Calculated properties

beta-Si3N4, Zr atom occupying a Si lattice site, neutral defects, 1 × 10²⁰ cm⁻³, directionally averaged
functional: PBEsol (partly with r²SCAN force constants) + T-matrix and Boltzmann transport
remark: the same calculation in r2SCAN missed its lab check; may not be converged in the phonon mesh; this method makes the pure crystal's conductivity far too high
lattice thermal conductivity at 300 K (with only the defect's mass change): 86.9 W/(m K)
lattice thermal conductivity at 300 K (with only the defect's force-constant change): 77.9 W/(m K)

clean (111) surface of rhodium, C atom (bonded to 2 H, O and C) of intact adsorbed EtOH, surface coverage 1.01 nm⁻²
functional: PBEsol ΔSCF on r²SCAN+rVV10 geometries
remark: not checked against measurements
core-level C 1s binding-energy shift (relative to C bonded to 2 H, O and C in gaseous EtOH, after adding the adsorbate-free surface's work function): -1.04 eV

amorphous InGaZnO4 generated with a cooling rate of 270 K/ps, Zn atom (with a share of the trapped electrons; neighbours O at 1.93, 1.95 and 2.01 Å; nearest metal Zn at 2.62 Å; 4.1 Å from the defect) at interstitial H (charge -1; as a hydroxyl; nearest metals Zn at 2.5 Å, Ga at 2.6 Å, Zn at 2.6 Å, Ga at 2.8 Å and In at 2.8 Å)
functional: r2SCAN meta-GGA
remark: a learned potential made the glass; it may ionize in a larger cell; metals trap two of the electrons, and in HSE06 such forms are almost never as stable as charge +1
gain of s electrons in the atom's sphere (relative to the same atom without the defect): 0.05

Ti(NH2)Cl2* → Ti(HCl)(NH)Cl* on N/Ti-terminated TiN(100)
functional: r²SCAN+rVV10//rev-vdW-DF2
remark: the same calculation in rev-vdW-DF2 missed its lab check
activation barrier from the adsorbed reactant: 2.65 eV

H-transfer step from adsorbed CH3C(CH2)N to the Co(0001) surface, CH3C(CH2)N* → CH3C(CH)N* + H*
functional: rev-vdW-DF2
remark: not checked against measurements
reaction energy (each species adsorbed separately): -0.01 eV

nitrogen-deficient layered hexagonal Al0.75Sc0.25N (no buckling allowed) with Zn at a cation fraction of 6.25% compensated by vacancies at 2.08% of the nitrogen positions, no applied stress, one SQS realization with cell contents Al33Sc12Zn3N47
functional: HSE06 on r²SCAN+rVV10 geometries
remark: this method missed its lab check
computed band gap (counting any defect levels): 1.71 eV

perovskite SrZrO3, (111) film at -2% biaxial strain, space group P21/c, pseudocubic axes a ≤ b ≤ c
functional: r²SCAN+rVV10
remark: not checked against measurements; from finite fields, so perhaps 2-3% low
optical permittivity along a: 4.23
optical permittivity along b: 4.27
optical permittivity along c: 4.27

H2S adsorbed on the clean La2O3(0001) surface of the hexagonal phase, coverage 0.83 per nm², reacted: split into SH (on La) and H (on O), 1 S-H bond opened
functional: ωB97M-V//r²SCAN+rVV10
remark: not checked against measurements; other products may be lower
reactive adsorption energy from the gas (negative if exothermic): -1.30 eV

gaseous Ru(C2H4)(CO)2, name: dicarbonyl(ethylene)ruthenium
functional: ωB97X-D3(BJ)
shortest Ru-C distance (center to ligand): 1.789 Å
longest Ru-C distance (center to ligand): 2.152 Å
C-Ru-C angle: 87 degrees
smallest C-Ru-C2H4 angle: 98 degrees
largest C-Ru-C2H4 angle: 139 degrees

the reaction SiF* + H* → HF* + Si* on Si-terminated NbSi2(10-12)
functional: r²SCAN+rVV10//rev-vdW-DF2
remark: not checked against measurements
reaction energy (each species adsorbed separately): 1.98 eV

dissociative ionization of gaseous Zr(SH) to Zr + SH⁺ + 2 e⁻ by electron impact
functional: CCSD(T)//ωB97X-D3(BJ)
remark: not checked against measurements; a ground state's spin is unsure; an atom's spin-orbit lowering may be too small; the neutral has a lower form
thermochemical threshold energy at 0 K: 13.65 eV

isolated system of one neutral boron atom and one neutral chromium atom, pair energy minus the sum of the isolated-atom energies, lowest state found
functional: scalar-relativistic LDA
remark: not checked against measurements
interaction energy (0.1 Å apart): 8760.0 eV
interaction energy (0.125 Å apart): 6141.3 eV
interaction energy (0.15 Å apart): 4517.1 eV
interaction energy (0.2 Å apart): 2642.8 eV
interaction energy (0.25 Å apart): 1645.1 eV
interaction energy (0.3 Å apart): 1076.6 eV